Within HSE, ScCrV2O6 (R3) is found to have a maximum magnetic moment on an individual atom of 2.45 Bohr magnetons, a μ0M of 0.00 T and a FM stabilisation energy against the most favourable competing order of -9 meV per magnetic atom.
Within r²SCAN, the (310) surface of VRu6Ir2 (Cmcm) is found to have a surface energy σ of 3.00 J/m2.
Within r²SCAN, La4ON (P4/nmm, no. 129) is found to have a mean atomic volume of 24.6 Å³/atom.
Within HSE, SrTaSbO6 (P312, no. 149) is found to have a magnetic moment per atom of 0.00 Bohr magnetons per atom.
K5TlBi4S10 (R-3m, no. 166) was studied in r2SCAN+rVV10, where its theoretical density equals 4.89 g/cm^3, its signed distance to the hull of all other phases (positive above) equals 11 meV atom⁻¹ and its atomization energy per atom equals 3.30 eV atom⁻¹.
Within r2SCAN+U, KMnO4 (Pnma, no. 62) is found to have a theoretical density of 2.79 g/cm^3 and a signed distance to the hull of all other phases (positive above) of 106 meV atom⁻¹. When it is measured, the density is 2.7 g/cm³ (given as specific gravity).
Within r²SCAN, Mg3SbN (Pm-3m, no. 221) (elements: metals) is found to have a lowest E_f (antisite pair) of 6.62 eV.
Within r²SCAN, LiSr2AlSb2Se (P2/m, no. 10) is found to have a magnetic moment per atom of 0.00 Bohr magnetons per atom.
Within r²SCAN, Ti2Nb2Al4Si2C9 (P-3m1, no. 164) is found to have a bulk modulus of 223 GPa.
Within r²SCAN, La3Lu3MoSn2 (P-62m, no. 189) is found to have a formation energy of -0.46 eV atom⁻¹.
Within r²SCAN, Ba7YF17 (F-43m, no. 216) is found to have a magnetic moment per atom of 0.00 Bohr magnetons per atom.
Sr5Pt4Sb4Cl2 (R-3m, no. 166) was studied in r2SCAN+rVV10, where its magnetic moment per atom equals 0.00 Bohr magnetons per atom.
YAlO3 (Pbcm, no. 57) was studied in r2SCAN, of the electrons alone, at long wavelengths, where its optical anisotropy Δn equals 0.030 and its index of refraction equals 1.975. Measurements on YAlO3 (Pnma) find a size of the birefringence of 0.017 (single crystal, at 589 nm) and a refractive index of 1.96.
Ca7Mg2Te4Se5 (P-3m1) was studied in G0W0 with spin-orbit coupling, where its computed electronic band gap equals 2.93 eV.
Within the study of a defect (r2SCAN, against HSE06's band edges, with one trapped carrier's self-interaction removed), substitutional Ga on the Ge site in Li2SrGeS4 (I-42m, no. 121) is found to have a ΔEf of the defect at midgap under optimal growth conditions for its formation of 0.13 eV.
Within r2SCAN+rVV10, the (150) surface of Ba2InN (Cmcm) is found to have a surface energy σ of 0.45 J/m2.
ZnBeO2 (I-42d) was studied in r²SCAN, where its magnetic moment per atom equals 0.00 Bohr magnetons per atom.
CaSnF6 (P42/mcm, no. 132) was studied in HSE, where its computed direct band gap equals 7.51 eV.
Sr5Ta6O20 (Cm, no. 8) was studied in HSE, where its computed direct band gap equals 4.08 eV.
wadsleyite (Mg2SiO4) (Imma, no. 74) was studied in HSE, where its computed direct band gap equals 6.64 eV. When Mg2SiO4 (forsterite, olivine, Pnma) is measured, the band gap is 8.8 eV (approximate).
Within r2SCAN+rVV10, the (101) surface of LiV2Mo2O8(AsO4) (P21/c, no. 14) is found to have a surface energy σ of 0.60 J/m2.
Within r²SCAN, Pd5AuSn2 (Immm, no. 71) is found to have a mean atomic volume of 16.5 Å³/atom.
Within the study of a defect (r2SCAN+rVV10, along one configuration coordinate), substitutional Be on the Al site in Al3SbI6 (Cm, no. 8) is found to have a RT width of the acceptor PL band of 0.39 eV and a Huang–Rhys parameter S of the defect center of 22.8.
Within r²SCAN, the (10-11) surface of LaGd (P63/mmc) is found to have a surface energy σ of 0.85 J/m2.
SrCu2SiSe4 (P21212, no. 18) was studied in r2SCANh, where its magnetic moment per atom equals 0.00 Bohr magnetons per atom.
Within r²SCAN, a Zr5Pt2In4(010) slab (Pbam, no. 55) is found to have a surface energy σ of 1.47 J/m2.
Within r²SCAN, double perovskite Ba2MgWO6 (Fm-3m) is found to have an ion-clamped dielectric constant (r²SCAN) of 4.22.
Within r²SCAN, LiMg9Zr10N20 (I-4, no. 82) is found to have a mean atomic volume of 11.4 Å³/atom.
ZnBe(CN2)2 (I-42d, no. 122) was studied in HSE, where its computed electronic band gap equals 4.65 eV.
La2Mo3S12 (P-421m, no. 113) was studied in HSE, where its computed electronic band gap equals 1.69 eV.
Within r2SCAN+rVV10, NbPS (Immm, no. 71) is found to have a modulus of rigidity of 85 GPa and a Young's modulus of 216 GPa.
Within HSE06 with spin-orbit coupling where it matters, at 300 K, MgInPSe (Pmn21) is found to have a HSE06 hole DOS mass of 1.13 m₀.